compound; system; method; remark; result
F/Si(100)-(2×1) with F-Si-Si-F dimers; "etch step (*Si)2SiF2 + Cl2(g) → (*Si)SiClF2 + *SiCl (Cl2 breaking the Si-Si back bond; once the site has reacted with 1 F2), 1.18 nm² slab model"; rev-vdW-DF2//r2SCAN+rVV10; "r2SCAN+rVV10 missed its lab check on barriers; a lower path may exist; for an etchant aimed at that atom, though a free one may go elsewhere; the molecule's second half may instead land elsewhere or escape"; Ea (reverse) 2.60 eV
Si dangling bond backed by three O close to the nitrided-SiO2/Si0.75Ge0.25(110) interface, with Si0.75Ge0.25(110) strained to match Si; 6.1 Å into the amorphous SiO2 from interface 1, total charge 0, reaction: Si• + HF → Si-F + H; HISS; "one path at one site in one model; the released atom ends up bonded, not free; not checked against measurements"; ETS − EFS 2.80 eV
a regular Si-Si bond near the interface of SiO2 on Si0.5Ge0.5(001) strained to Si; 1.6 Å into the Si0.5Ge0.5 from interface 1, total charge 0, reaction: Si-Si + NH3 → Si-NH2 + H-Si; r²SCAN; "one path at one site in one model; an end point may not be fully relaxed; not checked against measurements"; ETS − EFS 1.72 eV
N-Ga3 dangling bond near the polar GaN/SiO2 interfaces; 0.9 Å into the GaN from interface 2, the N face, (000-1), of GaN against SiO2, total charge 0, reaction: N-H → bare N + H on a nearby anion; HISS; "one path at one site in one model; the products have a lower arrangement; not checked against measurements"; "ETS − EFS 0.19 eV; ΔE = E_final − E_initial 1.04 eV"
α-cristobalite SiO2 cut along the (101) plane and hydroxylated to 4.9 Q³ Si–OH groups per nm²; etch step (*O)3Si(SH) + HF(g) → (*O)2SiF(SH) + *OH (HF breaking the Si-O back bond), 1.63 nm² slab model; RPBE//r2SCAN+rVV10; r2SCAN+rVV10 missed its lab check on barriers; Ea (reverse) 0.01 eV
bare ZrN(100); "etch step *NH2 + *NH → *N + NH3(g) (NH3 forming from NH2 and a neighbouring NH; once the site has reacted with 3 HCl), 1.36 nm² cell"; RPBE//r2SCAN+rVV10; "not checked against measurements; a higher saddle may lie on the way; its electronic state is in doubt; the initial surface may have a lower form; the saddle covers only a later part of the step; the saddle covers only part of the step"; backward barrier from the adsorbed product state 1.39 eV
a-InGaZnO4 surface, no adsorbates; "etch step *In + *OH + HBr(g) → *In-Br + H2O(g) (HBr turning OH into H2O, with its Br going to In; once the site has reacted with 1 HBr), A = 1.16 nm² per surface cell"; ωB97M-V//r2SCAN+rVV10; "not checked against measurements; one patch of a glass that a learned potential made; other bonds change too; the path doesn't form the gaseous product; the reference surface relaxed to a lower form"; backward barrier from the adsorbed product state 1.58 eV
amorphous Si3N4 with 4.3 NH2 and 4.3 NH per nm²; etch step (*N)3Si(NH2) + HCl(g) → (*N)2SiCl(NH2) + *NH (HCl breaking the Si-N back bond), starting geometry around one Si atom: Si-N bonds of 1.73, 1.73, 1.79 and 1.79 Å, in a cell of 1.16 nm²; RPBE//r2SCAN+rVV10; "r2SCAN+rVV10 missed its lab check on barriers; a higher saddle may lie on the way; its edge-sharing tetrahedra may be unusually reactive; one patch of a glass that a learned potential made; one site of one small amorphous model; the saddle covers only a later part of the step; the saddle covers only part of the step; the surface is metastable, as it has a lower form"; Eb,rev -0.01 eV